Computed values

## CdZn3S3Te (space group P3m1)
DFT (r2SCAN) results
direction-averaged hole mass mh (harmonic mean): 0.318 m0

## AgNaTe (space group P63/mmc, no. 194)
DFT (PBEsol) results
remark: doubtful: the gap is so narrow that the bands may be inverted
direction-averaged hole mass mh (harmonic mean): 0.065 m0

## AuKBaF6 (space group C2, no. 5)
r2SCAN-L results
remark: doubtful
direction-averaged hole mass mh (harmonic mean): 5.087 m0

## AlSc5YN7 (space group R3m, no. 160)
r2SCAN+D3(BJ) results
direction-averaged hole mass mh (harmonic mean): 0.406 m0

## ordered K1.5Na0.5Te2O5 (space group Pm, no. 6)
DFT (r2SCAN) results
remark: doubtful
direction-averaged hole mass mh (harmonic mean): 2.687 m0

## HfTeS4 (space group C2/m, no. 12)
OFR2 results
direction-averaged hole mass mh (harmonic mean): 0.307 m0

## SnMgPb3Te5 (space group R3m, no. 160)
rev-vdW-DF2 results
direction-averaged hole mass mh (harmonic mean): 0.118 m0

## ThCdF6 (space group Fm-3m, no. 225)
DFT (r2SCAN) results
direction-averaged hole mass mh (harmonic mean): 1.032 m0